formula & system & functional & result \\
\hline
adsorbed cyclo[C(CH$_{3}$)(SiCl$_{2}$)CHCHCHCH] on the Si-terminated PtSi(011) surface (axes b < a < c) & - & rev-vdW-DF2 & closest Si(ads)–Pt(surf) contact 2.39 Å; closest C(ads)–Si(surf) contact 1.97 Å; longest C-C bond length in the adsorbate 1.57 Å; adsorbate C–Si bond length 1.89 Å; adsorbate Si–Cl bond length 2.10 Å \\
adsorbed SiH$_{2}$Cl$_{2}$ on bare Pt(111) & coverage 0.94 per nm², reacted: split into SiCl2 (on Pt) and 2 × H (on Pt), 2 Si-H bonds opened & vdW-DF2 & shortest bond length between an Si atom of the adsorbate and an Pt atom of the surface 2.34 Å \\